Relaxed structures from a DFT study of CH3NCH2 adsorbed on Al/Cu-terminated θ-CuAl2(101)

They can include metastable forms and reference structures, such as a clean host or a free molecule. Learned potentials proposed many of the starting structures, and made any amorphous part.

A slab (Al48C2Cu24H5N), relaxed in rev-vdW-DF2 with the first 30 atoms held:
80
Lattice="12.0884 0 0 -3.0221 11.6434 0 0 0 22.5" pbc="T T F"
Al 3.979 2.763 6
Al 10.023 2.763 6
Al 0.957 6.644 6
Al 7.001 6.644 6
Al -2.065 10.525 6
Al 3.979 10.525 6
Cu 0 1.254 6.348
Cu 6.044 1.254 6.348
Cu 3.022 5.135 6.348
Cu 9.066 5.135 6.348
Cu 0 9.016 6.348
Cu 6.044 9.016 6.348
Al 0.957 3.626 6.696
Al 7.001 3.626 6.696
Al 3.979 7.507 6.696
Al 10.023 7.507 6.696
Al 0.957 11.388 6.696
Al 7.001 11.388 6.696
Al 2.065 1.235 7.896
Al 8.11 1.235 7.896
Al -0.957 5.116 7.896
Al 5.088 5.116 7.896
Al 2.065 8.997 7.896
Al 8.11 8.997 7.896
Cu 3.022 3.607 8.244
Cu 9.066 3.607 8.244
Cu 0 7.488 8.244
Cu 6.044 7.488 8.244
Cu 3.022 11.369 8.244
Cu 9.066 11.369 8.244
Al 5.06 2.088 8.586
Al 11.135 2.095 8.586
Al 2.036 5.954 8.604
Al 8.097 5.96 8.62
Al 5.067 9.838 8.581
Al -0.968 9.854 8.587
Al 3.987 7.449 9.738
Al 10.031 7.473 9.721
Al 6.992 11.338 9.728
Al 0.986 3.562 9.806
Al 7.005 3.555 9.76
Al 0.983 11.322 9.755
Cu 9.062 2.059 10.142
Cu 6.018 5.917 10.15
Cu 3.006 9.802 10.131
Cu 9.031 9.812 10.109
Cu 3.012 2.038 10.159
Cu 0.001 5.909 10.202
Al 0.998 0.435 10.441
Al 7 0.507 10.493
Al 0.98 8.206 10.527
Al 6.973 8.282 10.486
Al 3.859 4.423 10.6
Al 10.09 4.382 10.563
Al 11.1 1.908 11.6
Al 5.043 2.012 11.62
Al 8.103 5.927 11.675
Al -1.035 9.732 11.66
Al 5.044 9.79 11.65
Al 1.976 5.98 11.893
Cu 3.091 0.343 12.013
Cu 9.062 0.439 12.019
Cu 6.068 4.324 12.024
Cu 3.096 8.229 12.025
Cu 8.997 8.249 11.991
Cu 0.088 4.127 12.108
Al 7.688 2.514 12.342
Al 4.728 6.453 12.324
Al -1.195 6.812 12.267
Al 7.717 10.346 12.319
Al 1.588 2.21 12.381
Al 1.687 10.232 12.359
N 0.992 5.424 13.443
C -0.114 6.306 13.877
H 2.601 4.293 14.249
H 0.272 7.212 14.392
C 1.756 4.913 14.59
H -0.759 5.776 14.605
H 1.117 4.299 15.249
H 2.163 5.753 15.183

A slab (Al48C2Cu24H5N), relaxed in rev-vdW-DF2 with the first 30 atoms held:
80
Lattice="12.0884 0 0 -3.0221 11.6434 0 0 0 22.5" pbc="T T F"
Al 3.979 2.763 6
Al 10.023 2.763 6
Al 0.957 6.644 6
Al 7.001 6.644 6
Al -2.065 10.525 6
Al 3.979 10.525 6
Cu 0 1.254 6.348
Cu 6.044 1.254 6.348
Cu 3.022 5.135 6.348
Cu 9.066 5.135 6.348
Cu 0 9.016 6.348
Cu 6.044 9.016 6.348
Al 0.957 3.626 6.696
Al 7.001 3.626 6.696
Al 3.979 7.507 6.696
Al 10.023 7.507 6.696
Al 0.957 11.388 6.696
Al 7.001 11.388 6.696
Al 2.065 1.235 7.896
Al 8.11 1.235 7.896
Al -0.957 5.116 7.896
Al 5.088 5.116 7.896
Al 2.065 8.997 7.896
Al 8.11 8.997 7.896
Cu 3.022 3.607 8.244
Cu 9.066 3.607 8.244
Cu 0 7.488 8.244
Cu 6.044 7.488 8.244
Cu 3.022 11.369 8.244
Cu 9.066 11.369 8.244
Al 5.086 2.095 8.588
Al 11.112 2.08 8.581
Al 2.065 5.972 8.585
Al 8.08 5.962 8.591
Al -0.975 9.839 8.617
Al 5.051 9.834 8.602
Al 0.96 3.566 9.738
Al 7.005 11.331 9.74
Al 0.973 11.353 9.718
Al 7.016 3.571 9.755
Al 10.02 7.439 9.758
Al 3.981 7.465 9.831
Cu 3.014 2.04 10.131
Cu 9.052 2.05 10.13
Cu -0.025 5.921 10.134
Cu 6.022 5.936 10.154
Cu 3.031 9.798 10.212
Cu 9.024 9.798 10.151
Al 7.038 0.431 10.547
Al 0.971 0.502 10.491
Al 4.035 4.331 10.467
Al 10.011 4.387 10.498
Al 0.945 8.269 10.476
Al 6.842 8.324 10.624
Al 11.116 2.02 11.627
Al 2.013 5.749 11.591
Al 8.052 5.894 11.627
Al 5.04 1.953 11.677
Al -1 9.789 11.685
Cu 3.011 0.455 12.024
Cu 9.167 0.491 12.015
Cu -0.009 4.309 12.026
Cu 6.081 4.268 12.025
Cu 9.073 8.2 12.024
Al 4.974 9.872 12.031
Cu 2.895 8.014 12.089
Al 7.72 2.501 12.337
Al 1.685 2.565 12.331
Al -1.382 6.397 12.341
Al 7.745 10.334 12.337
Al 1.734 10.454 12.279
Al 4.637 6.274 12.361
N 2.595 9.404 13.593
C 4.013 9.777 13.832
H 4.096 10.742 14.376
H 4.492 9.004 14.463
H 0.84 8.715 14.565
C 1.875 9.004 14.811
H 2.375 8.142 15.282
H 1.846 9.832 15.542

A slab (Al48C2Cu24H5N), relaxed in rev-vdW-DF2 with the first 30 atoms held:
80
Lattice="12.0884 0 0 -3.0221 11.6434 0 0 0 22.5" pbc="T T F"
Al 3.979 2.763 6
Al 10.023 2.763 6
Al 0.957 6.644 6
Al 7.001 6.644 6
Al -2.065 10.525 6
Al 3.979 10.525 6
Cu 0 1.254 6.348
Cu 6.044 1.254 6.348
Cu 3.022 5.135 6.348
Cu 9.066 5.135 6.348
Cu 0 9.016 6.348
Cu 6.044 9.016 6.348
Al 0.957 3.626 6.696
Al 7.001 3.626 6.696
Al 3.979 7.507 6.696
Al 10.023 7.507 6.696
Al 0.957 11.388 6.696
Al 7.001 11.388 6.696
Al 2.065 1.235 7.896
Al 8.11 1.235 7.896
Al -0.957 5.116 7.896
Al 5.088 5.116 7.896
Al 2.065 8.997 7.896
Al 8.11 8.997 7.896
Cu 3.022 3.607 8.244
Cu 9.066 3.607 8.244
Cu 0 7.488 8.244
Cu 6.044 7.488 8.244
Cu 3.022 11.369 8.244
Cu 9.066 11.369 8.244
Al 5.111 2.107 8.63
Al 11.095 2.074 8.588
Al 2.021 5.954 8.575
Al 8.084 5.958 8.592
Al -0.981 9.841 8.59
Al 5.055 9.835 8.569
Al 0.957 3.555 9.747
Al 10.031 7.448 9.738
Al 3.958 7.462 9.7
Al 7.018 11.293 9.707
Al 7.034 3.621 9.834
Al 0.958 11.336 9.755
Cu 3.006 2.044 10.141
Cu -0.034 5.908 10.13
Cu 2.985 9.803 10.14
Cu 9.046 9.782 10.139
Cu 9.047 2.03 10.151
Cu 6.036 5.929 10.179
Al 7.021 0.434 10.496
Al 0.962 0.481 10.49
Al 3.951 4.394 10.508
Al 9.948 4.402 10.533
Al 0.909 8.277 10.495
Al 7.034 8.174 10.559
Al 11.079 1.962 11.617
Al 1.968 5.902 11.641
Al 5.034 9.675 11.629
Al 5.016 1.998 11.661
Al -1.028 9.771 11.673
Cu 9.109 0.317 11.942
Al 8.06 5.845 11.863
Cu 3.017 0.431 12.029
Cu -0.005 4.287 12.011
Cu 2.944 8.222 12.022
Cu 9.107 8.168 12.034
Cu 5.856 4.341 12.121
Al 7.713 2.415 12.243
Al 4.593 6.509 12.243
Al 1.636 2.502 12.335
Al -1.303 6.433 12.303
Al 7.721 10.229 12.338
Al 1.634 10.307 12.345
N 7.366 4.92 13.416
C 8.02 3.642 13.8
H 9.087 3.78 14.069
H 6.614 6.707 14.289
C 7.073 5.751 14.594
H 7.509 3.223 14.688
H 8.002 5.98 15.149
H 6.375 5.236 15.277
